Ge2InLa2 [P4/mbm], r2SCAN-optimized geometry by LAK => areal ballistic conductance for transport normal to the (001) plane 0.405 ×10¹⁵ S/m², areal ballistic conductance for transport normal to the (100) plane 0.256 ×10¹⁵ S/m², areal ballistic conductance for transport normal to the (110) plane 0.243 ×10¹⁵ S/m², areal ballistic conductance for transport normal to the (101) plane 0.386 ×10¹⁵ S/m², areal ballistic conductance for transport normal to the (111) plane 0.366 ×10¹⁵ S/m²
a-InGaZnO (In:Ga:Zn = 2:1:2), O atom (bonded to 1 In and 3 Zn; 3.15 Å from the defect) at an O vacancy holding one H (charge +1; as H on metal; the missing O was bonded to 3 In and 1 Zn; nearest metals Zn at 1.8 Å, In at 2.2 Å, In at 2.4 Å, In at 2.6 Å and In at 3.2 Å) by HSE06 on r²SCAN geometries (remark: such values missed their lab check; a learned potential made the glass) => ¹⁷O quadrupole coupling C_Q (eQV_zz/h) 1.96 MHz
the gas-phase dissociation HfCl3(OCH2CF3) → HfCl2(OCH2CF3) + Cl by PBE0-D3(BJ)//ωB97X-D3(BJ) (remark: not checked against measurements) => bond dissociation energy D_0 5.22 eV
polar Pca2₁ HfO2 with cation-site fractions of 3.12% Al and 3.12% V, 0 GPa, Hf30AlVO64 quasirandom supercell, single configuration, single domain, 1-axis on the long axis, 3-axis on the polarization vector as defined from cubic fluorite by r²SCAN+rVV10 (remark: not checked against measurements) => stiffness matrix element C11 332 GPa, stiffness matrix element C22 393 GPa, stiffness matrix element C33 397 GPa, stiffness matrix element C23 128 GPa, stiffness matrix element C13 97 GPa, stiffness matrix element C12 125 GPa
aqueous half-reaction [VOF3(OH)(H2O)]⁻ + H⁺ + e⁻ ⇌ [VOF3(H2O)]⁻ + H2O by PBE0-D3(BJ)/SMD//B3LYP-D4 with 12 explicit outer waters (remark: the method's mean absolute error on like measurements is 0.19 V) => standard electrode potential vs SHE 1.30 V
a-InGaZnO4 at a low density of 5.24 g/cm³, O atom (bonded to 1 In and 2 Ga; 3.03 Å from the defect) at interstitial H (charge +1; as a hydroxyl; nearest metals Ga at 2.4 Å, Zn at 2.5 Å, Ga at 2.7 Å, Ga at 3.4 Å and Zn at 3.5 Å) by HSE06 on r²SCAN geometries (remark: such values missed their lab check; a learned potential made the glass; the sign means little, as η is near 1) => ¹⁷O quadrupole coupling C_Q (eQV_zz/h) -3.58 MHz
gas-phase reaction BH2(NEtMe) → BH3 + MeN=CHMe by r²SCAN-D4//PBE0-D3(BJ) (remark: not checked against measurements) => enthalpy of reaction at 298 K 241.0 kJ/mol
an isolated pair of neutral Li atoms, lowest electronic state found, relative to the separate atoms by scalar-relativistic MP2 (remark: not checked against measurements; less sure, as one determinant describes the pair poorly) => two-body interaction energy at 1.3 Å separation 3.220 eV
isolated neutral Sc–Mn atom pair, ΔE = E_pair − ΣE_atom, lowest electronic state identified by scalar-relativistic LDA (remark: not checked against measurements) => two-body interaction energy at 0.2 Å separation 9866.8 eV, two-body interaction energy at 0.25 Å separation 6126.7 eV, two-body interaction energy at 0.3 Å separation 3942.6 eV, two-body interaction energy at 0.35 Å separation 2633.7 eV, two-body interaction energy at 0.4 Å separation 1833.1 eV, two-body interaction energy at 0.45 Å separation 1327.1 eV
the Al adatom on fcc Al(311), in a larger cell of 132 sites, ideal cut by r2SCAN (remark: this method missed its lab check; a lower path may exist; no saddle was resolved above the path's highest minimum; the saddle point is unconfirmed) => migration energy Em for motion across [0-11] 0.90 eV
dimerized Si0.5Ge0.5(100)-(2×1) with all dimer atoms singly capped by hydrogen, etch step (*GeH)(*Si)2SiF + HF(g) + H2O(g) → (*GeH)(*Si)SiF2 + *SiH + H2O(g) (HF breaking the Si-Si back bond, with H2O as the proton's relay), scission of the 2.36 Å bond at the Si center initially coordinated by one F (1.62 Å), two Si (2.35, 2.36 Å) and one Ge (2.46 Å), 1.22 nm² cell by transition-state theory on HSE06-D3(BJ)//r²SCAN+rVV10 with a ωB97M-V cluster correction (remark: r2SCAN+rVV10 missed its lab check on barriers; one random arrangement of the alloy) => log10 of the rate constant in s⁻¹ for passage from the adsorbed state through the TS at 25 °C -9.6, log10 of the rate constant in s⁻¹ for passage from the adsorbed state through the TS at 250 °C -0.9, log10 of the rate constant in s⁻¹ for passage from the adsorbed state through the TS at 600 °C 3.7
Si, gallium–aluminum complex (Ga_Si–Al_Si), charge -1, spin 1/2, about C3v symmetry, nucleus: Si with 4 Si at 2.35 to 2.36 Å, 5.83 Å from the atom with the most spin, mean of 3 alike by PBEsol on HSE06 geometries => spin density integrated over the atom's Voronoi cell 0.014 electrons
gas-phase reaction Sn(tBu)(NMe2)3 → SnH(NMe2)3 + Me2C=CH2 by CCSD(T)//PBE0-D3(BJ) (remark: not checked against measurements) => enthalpy of reaction at 298 K 92.3 kJ/mol
second transition state in the aqueous oxidation of the Ge-Si bond of Ge(SiH3)(OH)2-SiH3 (a cluster model of SiGe) by H2O2 with H3O⁺, 3 further explicit waters, etchant at 1 mol/L, its parts already together, multistep oxidation; at this point: Ge-Si breaks by ωB97M-V/SMD//B3LYP-D4 => Wiberg bond index (WBI) for the Ge-Si bond to the departing group 0.57, intrinsic atomic orbital (IAO) charge on the Ge center 0.61 e, leaving Si atom charge (IAO) 0.78 e
tetragonal (P4mm) PbTiO3(001) sandwiched between short-circuited Cu(001) electrodes, 17 cation planes thick, ending in PbO, fcc Cu strained to fit the film, abrupt single-domain model, planes counted from the interface that the polarization points away from by r²SCAN+rVV10 (remark: not checked against measurements; the electrode is strained by up to 8.7%) => LDOS at EF (cation plane 13) 0.00014 per eV per cation, LDOS at EF (cation plane 14) 0.0022 per eV per cation, LDOS at EF (cation plane 15) 0.0075 per eV per cation, LDOS at EF (cation plane 16) 0.043 per eV per cation, LDOS at EF (cation plane 17) 0.27 per eV per cation
the aqueous cleavage of the Si-N bond of Si(NH2)3-N(SiH3)2 (a cluster model of silicon nitride) by HF, 3 further explicit waters, etchant at 1 mol/L, an alternative to the lowest path found, associative path by ωB97M-V/C-PCM//B3LYP-D4 (remark: this method missed its lab check; ωB97M-V's Si-N barriers are far below those from measured etch rates) => Gibbs energy of activation at 25 °C taken as the largest increase from the reactants or any preceding minimum 81.2 kJ/mol
anatase TiO2:Bi,H (1 Bi replacing Ti, 1 interstitial H, 8-formula-unit cell), relaxed to zero stress, lowest-energy configuration sampled, SG P1 by HSE06 on r²SCAN+rVV10 geometries (remark: not checked against measurements) => calculated band gap 3.0 eV
silicon–carbon bond rupture by F⁻ together with NH4⁺ in water for the SiF3–CH3 cluster representing a low-k organosilicate, microsolvated by 3 additional H2O, c(preassociated etchant) = 1 mol/L, associative path by ωB97M-V/SMD//B3LYP-D4 (remark: this method missed its lab check) => Gibbs energy of activation at 25 °C taken as the largest increase from the reactants or any preceding minimum 127.7 kJ/mol, log10(k_Eyring/s⁻¹) per bond at 25 °C with 1 mol/L pre-associated etchant -9.6
Ca2GePd3 [R-3m] by r2SCAN (remark: not checked against measurements) => Ge s contribution to the projected density of states at the Fermi level 5 %, Ge p-orbital share of the PDOS at EF 16 %
the reaction CpH* → (Cp)* + H* on Al-terminated θ-CuAl2(001) by rev-vdW-DF2 (remark: not checked against measurements) => ΔE_rxn (species adsorbed separately) 0.42 eV
cyclo[CH(SiCl3)CHCHCHCH] adsorbed on Ni/Si-terminated NiSi(010) (axes b < a < c) by rev-vdW-DF2 (remark: this method missed its lab check on binding energies) => harmonic Gibbs free energy of adsorption at 10 Pa and 200 °C -0.77 eV, harmonic Gibbs free energy of adsorption at 10 Pa and 300 °C -0.45 eV, harmonic Gibbs free energy of adsorption at 10 Pa and 400 °C -0.14 eV
OH⁻-induced splitting of Si(NH2)3-N(CH3)SiH3 (SiCN model cluster) at its Si–N bond under aqueous conditions, associative pathway, 3 additional explicit waters, etchant concentration 1 mol/L by ωB97M-V/SMD//B3LYP-D4 (remark: this method missed its lab check; ωB97M-V's Si-N barriers are far below those from measured etch rates) => Gibbs energy of activation at 25 °C taken as the largest increase from the reactants or any preceding minimum 64.4 kJ/mol, lg(k/s⁻¹) per bond from Eyring theory at 25 °C and c(etchant) = 1 mol/L 1.5, log_10 of the second-order transition-state theory rate constant per bond in M⁻¹ s⁻¹ (25 °C, dilute limit) 1.5
gas-phase dissociation TaF4(SMe)⁺ → TaF4 + SMe⁺ by ωB97M-V//ωB97X-D3(BJ) (remark: not checked against measurements) => dissociation energy at 0 K 3.13 eV
gas-phase bond fission of Si2H5Cl yielding SiH3SiHCl + H, parent molecule: chlorodisilane by ωB97M-V//ωB97X-D3(BJ) (remark: not checked against measurements) => bond dissociation energy D_0 3.77 eV
isolated slab with 8 metal-atom layers built from bulk P42/nmc HfO2 in the (112) orientation, clean surfaces, biaxial strain ε = +1.5%, indices of the 3.6 × 3.6 × 5.2 Å bulk cell by r²SCAN on r²SCAN+rVV10 geometries (remark: not checked against measurements) => excess energy of the equally strained parent bulk over the zero-strain bulk monoclinic polymorph (P21/c) 156.4 meV per cation
the reaction Ti(N(CH3)2)3(Cp)* → Ti(CH3NCH2)(N(CH3)2)2(Cp)* + H* on Al-terminated Al3Ti(110) by harmonic transition-state theory on RPBE//rev-vdW-DF2 => log10 of the backward rate constant in site⁻¹ s⁻¹ at 300 °C and unit coverages 8.7, log10 γ at 300 °C, γ = reaction probability per gas-surface collision -27.1
surface dissociation step CH2CC* + * → CHCC* + H* on Al/Rh-terminated RhAl(110) by RPBE//rev-vdW-DF2 => intrinsic activation energy of the surface step, from the adsorbed reactant 1.24 eV
a-InGaZnO (In:Ga:Zn = 4:2:3), O atom (neighbours Ga at 1.84 Å (which has 4 O), Ga at 1.84 Å (4 O), Zn at 1.99 Å (4 O)), quenched, defect-free, sample ID 3, 1 eV broadening applied, energy calibrant: measured ZnO peak by r²SCAN with half a core hole (remark: such values missed their lab check; a learned potential made the glass) => rising-edge energy at 0.25 Mb in the O K-edge absorption spectrum 532.79 eV, intensity-weighted mean energy of the O K-edge absorption (528–548 eV) 539.08 eV, position of the only O K-edge absorption peak 537.3 eV
AlN, silicon-for-aluminum substitution (Si_Al), charge 0, spin 1/2, about Cs symmetry, nucleus: Al with 4 N at 1.88 to 1.91 Å, 5.22 Å from the atom with the most spin, mean of 2 alike by HSE06 (remark: this charge is never the stable one; the isotropic part lacks core polarization) => principal ²⁷Al hyperfine coupling of smallest magnitude 32.1 MHz, intermediate-magnitude principal value of the ²⁷Al hyperfine tensor 32.2 MHz, largest-magnitude principal value of the ²⁷Al hyperfine tensor 35.4 MHz
Mo((CH3)3CNH2)(NH) adsorbed on Mo/N-terminated β-Mo2N(001) by optB88-vdW//rev-vdW-DF2 (remark: the same calculation in rev-vdW-DF2 missed its lab check) => E_f (vs. Mo(s), CH4(g), NH3(g), H2(g)) 1.70 eV
SiGe (F-43m) with P replacing 3.7% of the Si atoms (8.7×10²⁰ cm⁻³), ordered alloy, periodically repeated neutral dopants, lattice constants fixed at the undoped r2SCAN values, no SOC by LAK on r²SCAN geometries (remark: not checked against measurements) => number of free electrons per dopant atom 1
amorphous SiO2 with 4.1 OH groups/nm², reacted MeCHO (inserted into a surface Si-O bond), 0.69 nm⁻² coverage by r²SCAN on r²SCAN+rVV10 geometries (remark: one small patch, and a learned potential made the glass; the surface is metastable, as it has a lower form; other products may be lower) => adsorption-induced vacuum level shift ΔE_vac (relative to the surface without adsorbate) -0.15 eV